First-principles data

LiAuC2 (P-6m2); r2SCAN+D4; net magnetic moment μ 0.00 μ_B/atom
Zn2GaTe3I (Cm); r²SCAN; net magnetic moment μ 0.00 μ_B/atom